Simulation summary

Compound; Symmetry; System; Functional; Result
Zr₂AlN MAX phase; -; O atom occupying a N lattice site (ON), dopant: O, 25%; r²SCAN; N(E) within ~0.4 eV of E_F 0.400 states/eV per atom
InGaAl2PAs3; Amm2; Zn substituting for Al, 1 in 8; GGA-PBEsol; "unit cell dimension a 4.020 Å; length of lattice vector b 8.118 Å; c-axis lattice parameter 11.44 Å; avg. dopant–NN distance (4 neighbors) 2.421 Å; relative change in volume per atom -0.393 %"
L12-ordered NiPd₃; -; -; GGA-PBEsol; "unscreened plasma energy averaged over polarisation directions 7.014 eV; ρ_0λ averaged over transport directions 4.420 10⁻¹⁶ Ω m²; mixing energy relative to Ni and Pd in the Fm3̄m structure 29.06 meV/atom; ν (Hill average) 0.348; v_L (polycrystal) 5.069 km s⁻¹; polycrystalline transverse sound velocity 2.446 km s⁻¹"
TaGe₂; Fddd; (001) surface plane, d_slab = 6.7 Å; GGA-PBEsol; work function 4.43 eV